Simulation summary

## lithium azide (R-3m)
PBEsol results
formation energy from the elements: -0.23 eV/atom
measured: LiN3 (C2/m): formation enthalpy = 10.8 kJ/mol (298 K)

## Co3TlInO8 (Cm)
r²SCAN results
formation energy from the elements: -1.28 eV/atom

## Ca8Mg2Rh (C2/m)
LDA results
remark: doubtful: it includes the strain energy of another functional's geometry
formation energy from the elements: -0.10 eV/atom

## Ge5As (C2/m)
HSE06 results
formation energy from the elements: 0.31 eV/atom

## ordered Mg0.5Zn0.5Pb3S4 (P-1)
PET-OMAD-S (machine-learned potential) results
formation energy from the elements: -0.63 eV/atom

## Fe12Co3Ni (Pm-3m)
HSE06 results
remark: doubtful: it includes the strain energy of another functional's geometry
formation energy from the elements: -0.12 eV/atom

## W2S3Te (C2/m), sheet, 1 layer
rev-vdW-DF2 results
formation energy from the elements: -0.64 eV/atom

## vanadium(IV) oxide (Cmcm)
WC results
remark: doubtful: it includes the strain energy of another functional's geometry
formation energy from the elements: -2.47 eV/atom
measured: VO2 (alpha, P21/c): formation enthalpy = -2.4653 eV/atom (298 K)

## InSbTe2 (R3m)
PBEsol results
formation energy from the elements: -0.12 eV/atom

## Sc2InN3 (Cmcm)
HSE06 results
formation energy from the elements: -1.27 eV/atom

## Ni6Zn2Ge (P-62m)
vdW-DF2 results
remark: doubtful: it includes the strain energy of another functional's geometry
formation energy from the elements: 0.02 eV/atom

## NaLi2AgI4 (Aem2)
PET-MAD-S 1.6 (machine-learned potential) results
formation energy from the elements: -1.24 eV/atom

## ScPd2Ga (P63/mmc)
HSE06 results
remark: doubtful: it includes the strain energy of another functional's geometry
formation energy from the elements: -1.01 eV/atom

## La3ScO6 (R3)
HSE06 results
formation energy from the elements: -3.57 eV/atom

## ordered In0.25Ga0.75As0.25P0.25Sb0.5 (I212121)
r²SCAN results
formation energy from the elements: -0.30 eV/atom

## Hf2NbGe2 (P4/mbm)
mBEEF results
formation energy from the elements: -0.72 eV/atom

## Co2Ni3Pt5Cu6 (P1)
PET-OMat-S (machine-learned potential) results
formation energy from the elements: -0.01 eV/atom

## BeV2O6 (C2)
PBEsol results
formation energy from the elements: -2.41 eV/atom

## Pb6S2Se3Te (C2/m)
PBEsol results
formation energy from the elements: -0.50 eV/atom

## Fe5Al4Si (P4/mmm)
BLYP results
remark: doubtful: it includes the strain energy of another functional's geometry
formation energy from the elements: -0.20 eV/atom

## Zn3PbS4 (Pm-3m)
SCAN results
remark: doubtful: it includes the strain energy of another functional's geometry
formation energy from the elements: -0.43 eV/atom

## HfVAu4 (P4/mmm)
r²SCAN results
formation energy from the elements: -0.37 eV/atom

## ordered V2In0.5Al0.5C (P-6m2)
HSE06 results
remark: doubtful: it includes the strain energy of another functional's geometry
formation energy from the elements: -0.54 eV/atom

## zinc metasilicate (R3m)
MACE-MPA-0+D3(BJ) (machine-learned potential) results
formation energy from the elements: -2.15 eV/atom
measured: ZnSiO3 (orthorhombic, Pbca): formation enthalpy = -1232 kJ/mol